## monoclinic LiBiCr2O8 in C2, No. 5
HSE06 hybrid DFT results
calculated smallest valence-to-conduction band separation at the same k-point: 3.36 eV

## zinc-blende beryllium polonide
HSE06 hybrid DFT results
calculated smallest valence-to-conduction band separation at the same k-point: 2.46 eV

## monoclinic silver titanate in C2/m, No. 12
HSE06 hybrid DFT results
calculated smallest valence-to-conduction band separation at the same k-point: 2.45 eV

## monoclinic SbO(PO4) in C2/c, No. 15
HSE06 hybrid DFT results
calculated smallest valence-to-conduction band separation at the same k-point: 4.84 eV

## trigonal KHgSnF7 in P-31c, No. 163
HSE06 hybrid DFT results
calculated smallest valence-to-conduction band separation at the same k-point: 3.94 eV

## β-vanadyl phosphate in Pnma, No. 62
HSE06 hybrid DFT results
calculated smallest valence-to-conduction band separation at the same k-point: 3.37 eV

## rhombohedral Ca6TeO6(O2)3 in R-3, No. 148
HSE06 hybrid DFT results
calculated smallest valence-to-conduction band separation at the same k-point: 4.06 eV

## LiSrAsS4 in I-4
HSE06 hybrid DFT results
calculated smallest valence-to-conduction band separation at the same k-point: 2.08 eV

## cubic GeWO4 in P213, No. 198
HSE06 hybrid DFT results
calculated smallest valence-to-conduction band separation at the same k-point: 4.82 eV

## trigonal Dy2TeO6 in P321, No. 150
HSE06 hybrid DFT results
remark: 4f levels left out
calculated smallest valence-to-conduction band separation at the same k-point: 5.28 eV

## orthorhombic NaScTiO4 in Pnma, No. 62
HSE06 hybrid DFT results
calculated smallest valence-to-conduction band separation at the same k-point: 4.25 eV

## NbOBr2 in C2
HSE06 hybrid DFT results
calculated smallest valence-to-conduction band separation at the same k-point: 1.99 eV